| Formula | Symmetry | Case | Theory | Result |
|---|---|---|---|---|
| VRuIrGa | F-43m, #216 | at 3 GPa | DFT (PBEsol) | magnetization M 0.24 Bohr magnetons per atom |
| TiSnS3Se | Pm, #6 | - | SCAN | DOS within ~0.2 eV of E_F 0.167 states/eV per atom |